r²SCAN+rVV10 gives a gain peak (mostly the umbrella of CH3 bonded to C) in the infrared difference spectrum (after less before, reacting groups only, field normal to the surface, 20 cm-1 line width) of the step O-H* + ZnEt2 → O-ZnEt* + C2H6 on amorphous InGaZnO₄ with a surface OH density of 6.9 nm⁻² (A_cell = 1.2 nm²) (remark: not checked against measurements; one small patch, and a learned potential made the glass; noisy force constants; the product may have lower forms) an infrared intensity gained (per cell, as that of one line of the same height) of 2.3 km/mol.
r²SCAN+rVV10 gives a gain peak (mostly the O-H stretch of hydrogen-bonded OH bonded to two Al; the higher in wavenumber of 2 such) in the infrared difference spectrum (after less before, reacting groups only, field normal to the surface, 20 cm-1 line width) of the step O-H* + MoOCl4 → O-MoOCl3* + HCl on hydroxyl-covered (0001) face of alpha-Al₂O₃ with 15.3 bridged OH groups/nm² (A_cell = 1.4 nm²) (remark: not checked against measurements; the product may have lower forms) an infrared intensity gained (per cell, as that of one line of the same height) of 110 km/mol.
r²SCAN+rVV10 predicts that a gain peak (mostly the O-H stretch of OH bonded to Si) in the infrared difference spectrum (after less before, reacting groups only, field normal to the surface, 20 cm-1 line width) of the step Ru(chd)(CO)3 → Ru(chd)(CO)2* + CO (chd = 1,3-cyclohexadiene) on α-cristobalite SiO₂(101) surface with 4.9 single silanol groups per nm² (A_cell = 1.6 nm²) (remark: not checked against measurements; the product may have lower forms) has an infrared intensity gained (per cell, as that of one line of the same height) of 13 km/mol.
r²SCAN+rVV10 gives a gain peak (mostly the symmetric C-H stretch of CH3 bonded to N) in the infrared difference spectrum (after less before, reacting groups only, field normal to the surface, 20 cm-1 line width) of the step O-H* + Hf(NMe2)4 → O-Hf(NMe2)3* + HNMe2 on β-Si3N4(0001) with 6.0 OH and 6.0 NH per nm² (1.5 nm² cell) (remark: not checked against measurements; the product may have lower forms) an infrared intensity gained (per cell, as that of one line of the same height) of 71 km/mol.